DFT results

* amorphous InGaZnO4 cooled from the melt at 270 K/ps, In atom (bonded to 5 O at 2.08 to 2.38 Å), melt-quench model no. 7, without defects: r2SCAN with semicore states (remark: such values missed their lab check, which had only other elements; a learned potential made the glass) quadrupole coupling constant C_Q of ¹¹⁵In 244 MHz